DFT results

Formula  Theory  Si-F bond length in the transition state (breaking bond) [Å]  TS imaginary mode frequency with a frozen slab (absolute value) [cm⁻¹]  Total net Bader charge of the adsorbed species in the TS geometry [e]  ZPVE correction to the forward barrier height [eV]
the reaction SiF2CH3* → SiFCH3* + F* on Mo/Si-terminated tetragonal MoSi2(110)  rev-vdW-DF2  2.73  41  -0.78  -0.04